Simulation summary

rev-vdW-DF2 predicts that the band of the antisymmetric W-F stretch of F bonded to W (one mode per cell) at the reacting site before the step O-H* + O-WF5* → (O)2WF4* + HF (earlier: WF6 binds at O-H and loses F as HF) on amorphous InGaZnO4 with 6.9 OH per nm² (1.2 nm² cell) (remark: not checked against measurements; one small patch, and a learned potential made the glass) has a per-cell infrared absorption intensity for light polarized normal to the surface of 6.7 km/mol.
DFT-PBEsol gives the band of the bend of GeH bonded to two Ge (mixed with the bend of H bonded to two Ge; the lower in wavenumber of 2 such; one mode per cell) at the reacting site after the step H* + H* → H2(g) (with both atoms from the first of two neighbouring top atoms that aren't dimerised (GeH-H and GeH-H); each site atom also has an outer H) on H-terminated Ge(001)-(2×1) (2.6 nm² cell) (remark: not checked against measurements; the product may have lower forms) a per-cell infrared absorption intensity for light polarized normal to the surface of 0.1 km/mol.
DFT-PBEsol predicts that the band of the symmetric Si-O stretch of O bonded to two Si (mixed with the motion of the slab's own bonds; rock of CH2 bonded to C and Si; one mode per cell) at the reacting site before the step O-H* + O-Si(nPr)Cl2* → (O)2Si(nPr)Cl* + HCl (earlier: Si(nPr)Cl3 binds at O-H and loses Cl as HCl) on OH-terminated amorphous SiO2 (4.1 OH nm⁻²) (1.5 nm² cell) (remark: not checked against measurements; one small patch, and a learned potential made the glass; less sure, as it couples to atoms that were held; rough, from few k-points) has an IIR per cell (in-plane, x + y) of 210 km/mol.
DFT-PBEsol predicts that the band of the wag of NH2 bonded to Hf and Si (the 3rd highest in wavenumber of 3 such; one mode per cell) at the reacting site before the step N-H* + N-HfCl3* → (N)2HfCl2* + HCl (earlier: HfCl4 binds at N-H and loses Cl as HCl) on (0001) surface of β-Si3N4 bearing 6.0 NH2 and 6.0 NH per square nanometer (1.5 nm² cell) (remark: not checked against measurements; less sure, as it couples to atoms that were held; rough, from few k-points) has an IIR per cell (in-plane, x + y) of 150 km/mol.
r2SCAN+rVV10 predicts that the band of the bend of SiH bonded to three Si (8 modes per cell) at the reacting site before the step Si-H* + SiCl4 → Si-SiCl3* + HCl on Si(100)-(2×1), with one H on each dimer atom (1.2 nm² cell) (remark: not checked against measurements) has a per-cell infrared absorption intensity for light polarized normal to the surface of 0.9 km/mol.
r2SCAN+rVV10 predicts that the band of the torsion of CH3 bonded to three Rh (one mode per cell) at the reacting site after the step InMe3 → InMe2* + Me* on clean Rh(111) surface (1.0 nm² cell) (remark: not checked against measurements; the product may have lower forms) has a per-cell infrared absorption intensity for light polarized normal to the surface of 0.0 km/mol.
DFT-PBEsol predicts that the band of the O-H stretch of OH bonded to two Hf (3 modes per cell) at the reacting site before the step O-H* + MoO2Cl2 → O-MoO2Cl* + HCl on hydroxylated monoclinic HfO2(001), with 7.6 bridging OH per nm² (1.1 nm² cell) (remark: not checked against measurements; rough, from few k-points) has an IIR per cell (in-plane, x + y) of 200 km/mol.
rev-vdW-DF2 gives the band of the antisymmetric Mo-O stretch of O bonded to In and Mo (one mode per cell) at the reacting site after the step MoO2Cl2 → MoO2Cl* + Cl* on clean InP(110) (1.5 nm² cell) (remark: not checked against measurements; the product may have lower forms) a per-cell infrared absorption intensity for light polarized normal to the surface of 0.0 km/mol.
DFT-PBEsol gives the band of the umbrella of CH3 bonded to C (one mode per cell) at the reacting site after the step O-H* + Si(nPr)Cl3 → O-Si(nPr)Cl2* + HCl on hydroxylated α-Al2O3(0001), with 15.3 bridging OH per nm² (1.4 nm² cell) (remark: not checked against measurements; the product may have lower forms; rough, from few k-points) an IIR per cell (in-plane, x + y) of 3.9 km/mol.
rev-vdW-DF2 predicts that the band of the Ga-N stretch of NH2 bonded to Ga (mixed with the torsion of NH2 bonded to Ga; 11 modes per cell) on GaN(0001) surface with 75% of the surface Ga sites terminated by NH2 and 25% by NH3 (1.0 nm² cell) (remark: not checked against measurements; the slab has an unscreened polarization field) has a per-cell infrared absorption intensity for light polarized normal to the surface of 99 km/mol.
r2SCAN+rVV10 gives the band of the skeletal bend at CH bonded to two C and two Ta (mixed with the skeletal bend at Ta bonded to two C and 10 Ta; the higher in wavenumber of 2 such; one mode per cell) at the reacting site after the step RuCp2 → Ru(C5H5)* + C5H5* on clean Ta(110) surface (1.2 nm² cell) (remark: not checked against measurements; the product may have lower forms) a per-cell infrared absorption intensity for light polarized normal to the surface of 0.0 km/mol.
r2SCAN+rVV10 predicts that the band of the up-and-down vibration of H bonded to three Ru (one mode per cell) at the reacting site after the step MeOH → OMe* + H* (MeOH dissociates at a bond to H) on Ru(0001) covered by a quarter monolayer of hcp-hollow O in a (2×2) structure (1.0 nm² cell) (remark: not checked against measurements; the product may have lower forms) has a per-cell infrared absorption intensity for light polarized normal to the surface of 1.4 km/mol.
rev-vdW-DF2 predicts that the band of the antisymmetric Ga-F stretch of F bonded to two Ga (4 modes per cell) on fluorinated β-Ga2O3(010), with 2.9 terminal F and 8.7 bridging F per nm² (1.4 nm² cell) (remark: not checked against measurements) has a per-cell infrared absorption intensity for light polarized normal to the surface of 55 km/mol.
r2SCAN+rVV10 predicts that the band of the rock of CH3 bonded to Si (mixed with the antisymmetric Si-C stretch of CH3 bonded to Si; the 2nd highest in wavenumber of 3 such; 2 modes per cell) at the reacting site after the step O-H* + SiMe3(NMe2) → O-SiMe3* + HNMe2 on Si0.5Ge0.5(100), with OH on each dimer's Si and H on its Ge, on alternate sides of the row (1.2 nm² cell) (remark: not checked against measurements; one random arrangement of the alloy; the product may have lower forms) has a per-cell infrared absorption intensity for light polarized normal to the surface of 10 km/mol.
r2SCAN+rVV10 gives the band of the N-H stretch of weakly hydrogen-bonded NH bonded to Al and Hf (one mode per cell) at the reacting site after the step N-H* + Hf(NMe2)4 → N-Hf(NMe2)3* + HNMe2 on AlN(10-10), with one NH2 on each top Al and one H on each top N (0.9 nm² cell) (remark: not checked against measurements; noisy force constants; the product may have lower forms) a per-cell infrared absorption intensity for light polarized normal to the surface of 0.8 km/mol.
r2SCAN+rVV10 predicts that the band of the bend of CH bonded to three Si (2 modes per cell) at the reacting site after the step SiH4(g) → SiH3* + H* (at an atom of a step's edge and the lower terrace's nearest (bare Si and bare C); with very narrow terraces) on otherwise H-covered 4H-SiC(000-1) with bilayer steps (2.6 nm² cell) (remark: not checked against measurements; the product may have lower forms) has a per-cell infrared absorption intensity for light polarized normal to the surface of 0.7 km/mol.
r2SCAN+rVV10 gives the band of the bend of CH bonded to two C and Co (the 3rd highest in wavenumber of 3 such; 2 modes per cell) at the reacting site after the step aniline → NHPh* + H* (aniline dissociates at a bond to H) on clean Co(0001) surface (0.8 nm² cell) (remark: not checked against measurements; the product may have lower forms) a per-cell infrared absorption intensity for light polarized normal to the surface of 15 km/mol.
rev-vdW-DF2 predicts that the band of the bend of OH bonded to three La (the higher in wavenumber of 2 such; one mode per cell) at the reacting site before the step O-H* + SiMe3(NMe2) → O-SiMe3* + HNMe2 on hydroxylated hexagonal La2O3(0001), with 10.0 OH per nm² (1.2 nm² cell) (remark: not checked against measurements; one of several forms of this termination) has a per-cell infrared absorption intensity for light polarized normal to the surface of 0.5 km/mol.
r2SCAN+rVV10 predicts that the band of the antisymmetric deformation of CH3 bonded to Ga (mixed with the antisymmetric deformation of CH3 bonded to Ir; 4 modes per cell) at the reacting site after the step GaMe3 → GaMe2* + Me* on clean Ir(111) surface (1.0 nm² cell) (remark: not checked against measurements; the product may have lower forms) has a per-cell infrared absorption intensity for light polarized normal to the surface of 0.2 km/mol.